Simulation summary

Calculations on an O atom (neighbours Zn at 1.89 Å (which has 5 O), Zn at 1.94 Å (4 O), Zn at 1.99 Å (5 O), Zn at 2.10 Å (5 O)) in a-InGaZnO4 model prepared by cooling at 3 K/ps (pristine, quenched model 5, 1 eV broadening, energies calibrated against the measured ZnO peak) with LAK with a full core hole on r2SCAN geometries (remark: not checked against measurements; a learned potential made the glass) yield a cross section at the 1st of 2 maxima in the O K-edge NEXAFS spectrum of 1.23 Mb and an oxygen K-edge photoabsorption cross section at peak 2 of 2 of 0.63 Mb.